Simulation summary

r2SCAN+U and HSE06 gives NiTiP2O8 (R3) (remark: signs depend on the cell's orientation) a piezoelectric matrix element e11 (stress-charge form) of 0.07 C m⁻², a piezoelectric matrix element e14 (stress-charge form) of -0.01 C m⁻², a piezoelectric matrix element e15 (stress-charge form) of -0.11 C m⁻², a piezoelectric matrix element e22 (stress-charge form) of 0.02 C m⁻², a piezoelectric matrix element e31 (stress-charge form) of -0.05 C m⁻² and a piezoelectric matrix element e33 (stress-charge form) of -0.19 C m⁻². r2SCAN+rVV10 and r2SCAN predicts that InSbSe (Pm) (remark: signs depend on the cell's orientation) has a piezoelectric matrix element e31 (stress-charge form) of -0.15 C m⁻², a piezoelectric matrix element e32 (stress-charge form) of -0.09 C m⁻², a piezoelectric matrix element e33 (stress-charge form) of -0.25 C m⁻² and a piezoelectric matrix element e35 (stress-charge form) of -0.02 C m⁻². r2SCAN+U and HSE06 gives NH4NaMnP2O7·3H2O (Cc) (remark: signs depend on the cell's orientation) a piezoelectric matrix element e31 (stress-charge form) of -0.23 C m⁻², a piezoelectric matrix element e32 (stress-charge form) of -0.31 C m⁻², a piezoelectric matrix element e33 (stress-charge form) of -0.39 C m⁻² and a piezoelectric matrix element e35 (stress-charge form) of -0.02 C m⁻². r2SCAN meta-GGA gives ScGe2TaO8 (I-4m2) (remark: signs depend on the cell's orientation) a piezoelectric matrix element e15 (stress-charge form) of -0.62 C m⁻² and a piezoelectric matrix element e31 (stress-charge form) of -0.24 C m⁻². r2SCAN+U and HSE06 predicts that Ba2MnGe2O7 (P-421m) (remark: signs depend on the cell's orientation) has a piezoelectric matrix element e14 (stress-charge form) of 0.09 C m⁻² and a piezoelectric matrix element e36 (stress-charge form) of -0.07 C m⁻². r2SCAN meta-GGA gives cristobalite-type boron orthophosphate (remark: signs depend on the cell's orientation) a piezoelectric matrix element e14 (stress-charge form) of 0.03 C m⁻², a piezoelectric matrix element e15 (stress-charge form) of 0.16 C m⁻², a piezoelectric matrix element e31 (stress-charge form) of 0.25 C m⁻² and a piezoelectric matrix element e36 (stress-charge form) of 0.30 C m⁻². r2SCAN meta-GGA gives ThK2F6 (P-62m) (remark: signs depend on the cell's orientation) a piezoelectric matrix element e11 (stress-charge form) of 0.25 C m⁻². r2SCAN+U and HSE06 predicts that Bi3MnO7 (Pm) (remark: signs depend on the cell's orientation) has a piezoelectric matrix element e11 (stress-charge form) of 1.56 C m⁻², a piezoelectric matrix element e12 (stress-charge form) of 1.51 C m⁻², a piezoelectric matrix element e13 (stress-charge form) of 0.69 C m⁻², a piezoelectric matrix element e15 (stress-charge form) of 0.35 C m⁻², a piezoelectric matrix element e24 (stress-charge form) of 0.47 C m⁻² and a piezoelectric matrix element e26 (stress-charge form) of 0.36 C m⁻².